First-principles data

An F atom (bonded to Ti of the surface) of reacted ClF3 (split into Cl (on Ti), 2 × F (on Ti) and HF (with H from the slab, with no bond to the surface)) on TiN(111) with a complete O monolayer at the would-be N positions and 1/3 ML of H bound to O (adsorbate coverage of 1.08 per nm²) was studied in r2SCAN+rVV10 (remark: an idealized termination; other products may be lower), where its distance from adsorbate F to the bonded surface Ti atom equals 1.78 Å and its z coordinate relative to the highest non-hydrogen atom of the slab without adsorbate equals 2.1 Å.